Calculations on the (010) surface of Al3AsSb2 (space group Imm2) (19.1 Å thick) with r²SCAN yield a valence band maximum below the vacuum level of 5.14 eV.
With GGA-PBE, we obtain for the (11-20) surface of Ca2N (space group R-3m) (9.0 Å film) a mean nearest-neighbor separation of 2.288 angstrom, a vertical distance between the film's topmost and bottommost nuclei of 7.146 angstrom and a shortest nearest-neighbor distance of 2.203 angstrom.
With PW91, we obtain for a (010)-oriented slab of CoNiSi2 (around 12 Å in thickness, indices relative to the ordered structure's axes, outermost Co exchanged for Ru) a work function of 3.99 eV.
With rSCAN, we obtain for V_Si⁰ (site 2 of 3) in open-framework elemental silicon (Si24) (36 atoms per supercell) a theoretical energy separation between the highest filled and lowest empty states of 0.000 eV.
Calculations on F_O (next to 1 Si and 2 Sn) in ordered Sn0.75Si0.25O2 (space group Cmmm) (1 of 16 replaced) with GGA-PBE yield a theoretical widest gap in the density of states around E_F of 0.516 eV and a theoretical energy separation between the highest filled and lowest empty states of 0.000 eV.
With GGA-PBE, we obtain for Ba2CoMnO5 (space group P4/mmm) a cell volume per atom of 14.0 Å³/atom.
With GGA-PBE, we obtain for the (11-20) surface of ordered Ga0.25Al0.75Sb (space group R3m) (11.0 Å thick) a theoretical band gap of 0.57 eV.
With LDA, we obtain for the (10-10) surface of wurtzite indium mononitride (space group P6_3mc) (6.1 Å thick) a valence band maximum below the vacuum level of 5.44 eV.
Calculations on the (11-20) surface of Si3GeSn2 (space group P3m1) (4.2 Å film, hydrogen-capped) with GGA-PBE yield a valence band maximum below the vacuum level of 5.02 eV.
Calculations on the (100) surface of Ga2BAs3 (space group Imm2) (7.6 Å thick) with GGA-PBE yield a mean nearest-neighbor separation of 2.211 angstrom, a vertical distance between the film's topmost and bottommost nuclei of 6.282 angstrom and a shortest nearest-neighbor distance of 2.047 angstrom.
With GGA-PBEsol, we obtain for Sc2GaN3 (space group I4/mmm) an a of 3.122 angstrom, a lattice parameter c of 13.13 angstrom, a crystallographic density D_x of 5.233 g/cm3, a mean nearest-neighbor separation of 2.151 angstrom and a shortest nearest-neighbor distance of 2.145 angstrom.
With GGA-PBEsol, we obtain for LaScTaNbO8 (space group Cm) (remark: doubtful: the cell and its end members may not have kept one structure) a mixing enthalpy with respect to Cm LaScTa2O8 and Cm LaScNb2O8 of 1.549 meV per atom.
With PET-OMat-S (machine-learned potential), we obtain for the (001) surface of Na2CdSnS4 (space group I-42m) (16.4 Å thick) a surface energy of 0.62 J/m2.
With PBE+D3(BJ), we obtain for a sheet of SnSTe (space group P3m1) (1 layer) a cleaving energy of 0.40 J/m2.
Calculations on Ba2Zr7O16 (space group R-3) with GGA-PBEsol yield an enthalpy of formation of -3.47 eV atom⁻¹.
With GGA-PBEsol, we obtain for chalcopyrite BeSnP2 an enthalpy of formation of -0.23 eV atom⁻¹.